Computed values

Calculations on Sr2Rh4InSb3 (space group #115) with r²SCAN yield a 5s orbital population per Sb atom (occupied states) of 1.6, a Sb 5s-band center vs. EF (occupied states) of -10.14 eV, a 5p orbital population per Sb atom (occupied states) of 3.5 and a Sb 5p-band center vs. EF (occupied states) of -3.68 eV. With r²SCAN, we obtain for BiAlCrO6 (space group P42nm) a 6s orbital population per Bi atom (occupied states) of 1.0, a Bi 6s-band center vs. VBM (occupied states) of -9.55 eV, a 6p orbital population per Bi atom (occupied states) of 1.1, a Bi 6p-band center vs. VBM (occupied states) of -4.93 eV, a 3p orbital population per Al atom (occupied states) of 0.6 and an Al 3p-band center vs. VBM (occupied states) of -4.44 eV. With r²SCAN, we obtain for LaAu4Zn6 (space group P-6m2) a 3d orbital population per Zn atom (occupied states) of 10 and a Zn 3d-band center vs. EF (occupied states) of -7.53 eV. With r²SCAN, we obtain for Gd2AgSi3 (space group Imm2) a 5d orbital population per Gd atom (occupied states) of 2.3, a Gd 5d-band center vs. EF (occupied states) of -2.52 eV, a 4f orbital population per Gd atom (occupied states) of 7.0, a Gd 4f-band center vs. EF (occupied states) of -5.45 eV, a 4d orbital population per Ag atom (occupied states) of 9.7 and an Ag 4d-band center vs. EF (occupied states) of -5.98 eV.